Compound  Symmetry  System  Theory  Surface energy [J/m2]
β-Mn2V2O7  C2/m  (110) surface, ending in O over O and Mn  r2SCAN+U  0.58
Pr2BiO2(001) surface  I4/mmm, tetragonal  terminated by half a layer of Bi over Pr  r²SCAN  1.00
NaCl-type SrO(110) surface  -  terminated by SrO over SrO  r²SCAN  1.33
Ti2WO6(0001) surface  P-31m, trigonal  terminated by half a layer of W over 3 O  r²SCAN  1.54